First-principles data

## (100) surface of MgO, initially bare, where 2.8 O per nm² are each replaced by 2 Cl, recoil ejection of Mg from the surface, surface-normal outward recoil, Er = 11.14 eV, Mg with 1 Mg-O / 3 Mg-Cl bonds to the surface, 0.40 Å below the topmost atom, lateral cell 1.41 nm², 0 K, one trajectory
r2SCAN molecular dynamics results
outward normal displacement of Mg at t = 5.77 fs: 0.54 Å
outward normal displacement of Mg at t = 11.7 fs: 1.08 Å
outward normal displacement of Mg at t = 16.88 fs: 1.52 Å
outward normal displacement of Mg at t = 23.71 fs: 2.06 Å
outward normal displacement of Mg at t = 31.72 fs: 2.59 Å
outward normal displacement of Mg at t = 39.74 fs: 3.03 Å